Simulation summary

La3Ge2Cl (No. 71)
functional: r²SCAN
nearest-neighbour La–Cl distance: 3.07 Å
nearest-neighbour La–Ge distance: 3.07 Å

PbRa2TeO6 (No. 225)
functional: r²SCAN
frequency of the uppermost O NQR line: 2.07 MHz

La2PtZn3 (Pmm2)
functional: r²SCAN
Fermi-level DOS projected onto La 5d orbitals (per eV per La atom): 1.05
Fermi-level DOS projected onto La 4f orbitals (per eV per La atom): 0.12
Fermi-level DOS projected onto Pt 5d orbitals (per eV per Pt atom): 0.11
Fermi-level DOS projected onto Zn 3d orbitals (per eV per Zn atom): 0.008

Sc3CoNa3O8 (No. 166)
functional: r2SCAN+U shifted to the HSE06 gap
threshold energy for direct absorption of 1 per micrometer: 3.34 eV
calculated absorption onset energy minus bandgap: 0.31 eV
threshold energy for direct absorption of 10 per micrometer: 3.57 eV
α_dir(589 nm): 0.00 per μm
ideal PCE at 0.5 μm absorber thickness (direct transitions only): 2.0 %

Rh4CaSr2As3 (No. 115)
functional: r²SCAN
CIELAB lightness L*: 74
CIELAB red-green coordinate a*: -1
CIE b*: 6
C*_ab: 7

Tl2HfSnS5 (Cmc21)
functional: r2SCAN+rVV10
thallium 6s occupation number per atom: 1.9
barycentre of the filled part of the Tl 6s band referenced to the valence band edge E_v: -4.09 eV
thallium 6p occupation number per atom: 1.0
hafnium 5d occupation number per atom: 2.6
tin 5s occupation number per atom: 1.2
barycentre of the filled part of the Sn 5s band referenced to the valence band edge E_v: -9.10 eV

PtMg2LaGe (No. 107)
functional: r²SCAN
CIELAB lightness L*: 80
CIELAB red-green coordinate a*: 5
CIE b*: 4
C*_ab: 6

C7H7ClN2 (No. 9)
functional: r2SCAN+rVV10
chlorine 3p occupation number per atom: 5.7
barycentre of the filled part of the Cl 3p band referenced to the valence band edge E_v: -0.48 eV

Pd3LaSi (No. 74)
functional: r²SCAN
spectral extent of optical hyperbolicity: 0.00 eV
average imaginary part of the interband relative permittivity (800–2500 nm): 34

PbTh(PO4)2 (P-1)
functional: r2SCAN + SOC
electronic band gap at the r2SCAN+SOC level: 4.64 eV

Cu2CsSbCl6 (No. 148)
functional: r2SCAN+rVV10
electron effective mass m*: 0.88 m₀

LaNp2O6 (P-1)
functional: r2SCAN+U
net spin magnetisation including spin-orbit coupling: 4.78 μB per formula unit

ReCa3Na3O8 (No. 166)
functional: r²SCAN
calculated smallest valence-to-conduction band separation at the same k-point: 1.85 eV
calculated band gap including spin-orbit coupling: 1.69 eV

Ca4Bi6O13 (Amm2)
functional: r²SCAN
energy above the hull (EAH): 4 meV atom⁻¹
cohesive energy (E_coh): 4.55 eV per atom
ρ: 7.19 g/cm^3
formation energy E_f calculated with spin–orbit coupling (SOC): -1.885 eV per atom

BaBS3 (No. 1)
functional: r2SCAN+rVV10
hole mass along an axis tilted 12° from [110]: 1.1 m₀
hole band mass in a direction inclined at 22° to [100]: 2.4 m₀
valence-band hole effective mass at an angle of 2° to the reciprocal axis c*: 19 m₀

Ag4Mg (No. 71)
functional: r²SCAN
silver 4d occupation number per atom: 9.9
DOS-weighted average of E − E_F over occupied Ag 4d states: -4.94 eV